The (10-10) surface of NiGe (space group P6/mmm) (5.7 Å film) was studied in DFT-LDA (remark: doubtful: the k-mesh, or the interpolation on it, may be too coarse), where its density of states within about 0.2 eV of the Fermi level equals 0.635 states/eV per atom.

Within AM05, Se_{S} (next to 1 Ag, 3 Ba and 2 Bi) in barium silver bismuth sulfide Ba2Ag5BiS6 (space group C2/m) (1/18 substitution) (remark: doubtful: it includes the strain energy of another functional's geometry) is found to have a substitution energy of 0.02 eV.

W_{Mo} in thallium molybdate (Tl2MoO4) (space group C2) (1/4 substitution) was studied in GGA-PBEsol (remark: doubtful: two programs disagree under PBEsol), where its substitution energy equals -0.51 eV.

Within SG4, Sn3Ge3Se4Te2 (space group Cm) (remark: doubtful: it includes the strain energy of another functional's geometry) is found to have an energy of formation of -0.29 eV per atom.

Within r²SCAN, a neutral Si vacancy (site 2 of 11) in Ge4Si11C (space group Cm) (32-atom cell) is found to have a density of states within about 0.4 eV of the Fermi level of 0.137 states/eV per atom.

Neutral V_{Hf} (6-fold site) in Hf4C3Ge (space group P63/mmc) (48-site supercell, all Δμ = 0 relative to the elemental phases) was studied in r²SCAN (remark: doubtful), where its defect formation energy equals 8.12 eV.

Within MACE-MPA-0 (machine-learned potential), a (11-20)-oriented surface of HfCuZn intermetallic (space group P-6m2) (12.8-Å-thick slab) is found to have a surface energy of 1.54 J/m².

Neutral V_{Nb} (site 2 of 5) in TaNb14Sn intermetallic (space group P4/mmm) (32-atom host supercell) was studied in vdW-DF2, where its density of states within about 0.4 eV of the Fermi level equals 1.110 states/eV per atom.